DFT results

Q: What does r2SCAN+rVV10 give for the (0001) trigonal CaCu2S2 surface (#164)?
A: The γ_surf is 0.61 J/m2.

Task: estimate the r2SCANh result for monoclinic Lu4Ta12O35S (#8).
Answer: computed band gap 2.98 eV